{"compound": "V3AuCu", "space_group": "I4mm", "method": "r²SCAN", "atomic volume [A^3/atom]": 13.7}
{"compound": "CsKPbF6", "space_group": "P3m1", "method": "r²SCAN", "atomic volume [A^3/atom]": 18.2}
{"compound": "SiF3", "space_group": "Fm-3m", "method": "r²SCAN", "computed Eg^dir [eV]": 4.966}
{"compound": "Sc2Se2Te", "space_group": "Immm", "system": "+0.5% biaxial strain in the (100) plane", "method": "evGW@r²SCAN", "computed bandgap energy [eV]": 2.23}
{"compound": "Co5Ni", "space_group": "P4/mmm", "method": "PBEsol", "density of electronic states g(E) within roughly 0.2 eV on either side of the Fermi level [states/eV per atom]": 1.092, "spin polarization near the Fermi level [%]": -71.84, "GH [GPa]": 120.0, "Hill-averaged Young's modulus [GPa]": 308.6, "C11 [GPa]": 435.9, "C12 [GPa]": 97.81}
{"compound": "In3TiAl2Sb6", "space_group": "Pmm2", "method": "PBEsol", "net magnetization [μ_B/atom]": 0.08}
{"compound": "cubic double perovskite Ba2ScTaO6", "method": "r²SCAN", "total (electronic + ionic) dielectric constant": 38.1}
{"compound": "Ca4TeSeF4", "space_group": "Cmmm", "system": "+1% biaxial strain in the (001) plane", "method": "PET-OMAD-S (machine-learned potential)", "remark": "without LO-TO splitting", "highest Γ-point phonon frequency [cm-1]": 358}
{"compound": "NbTaV", "space_group": "Imma", "method": "r²SCAN", "density of electronic states g(E) within roughly 0.4 eV on either side of the Fermi level [states/eV per atom]": 1.182, "highest Γ-point phonon frequency of the simulation cell [cm-1]": 329.6, "enthalpy of mixing ΔH_mix from the Fd-3m end members NbV2 and NbTa2 [meV atom⁻¹]": 8.714}
{"compound": "HgCdS2", "space_group": "Cm", "method": "HSE06", "atomic volume [A^3/atom]": 25.7}
{"compound": "yavapaiite-type BaHfP2O8", "system": "+1.5% uniaxial strain along [001]", "method": "r²SCAN", "remark": "without LO-TO splitting", "highest Γ-point phonon frequency [cm-1]": 1193}
{"compound": "AsP7", "space_group": "P1", "method": "RPA@r²SCAN", "formation enthalpy [eV atom⁻¹]": 0.01}